DFT results

compound	case	functional	result
pre-reactive complex for HfI4 + Si(OH)2(OSiH3)2 → Hf(OSi(OH)(OSiH3)2)I3 + HI (gas phase)	singlet; second reactant: a molecular model of a geminal silanol; surface modeled: silica	ωB97X-D3(BJ)	r_H–I (bond formed during the reaction) 2.90 Å; Mayer bond order of the H–I bond formed in the reaction 0.00
reaction intermediate for the protolytic cleavage MoO2I2 + N2H4 → MoO2(NH2NH)I + HI (gas phase)	singlet, of the bonds that change in the reaction only the original H-N and the new Mo-N are present	ωB97X-D3(BJ)	r_H–I (bond formed during the reaction) 2.28 Å; Mayer bond order of the H–I bond formed in the reaction 0.30
gas-phase abstraction pathway from SiH2I2 + H to SiH2I + HI	-	ωB97X-D3(BJ)	H–I internuclear separation for the new bond in the second-listed product 1.61 Å; Mayer bond order of the second product's new hydrogen–iodine bond 0.99
activated complex in the gas-phase protolytic reaction between TaI5 and N2H4 that yields Ta(NH2NH)I4 and HI	reaction step 1 of 2 on the singlet potential energy surface	ωB97X-D3(BJ)	r_H–I (bond formed during the reaction) 2.39 Å; Mayer bond order of the H–I bond formed in the reaction 0.21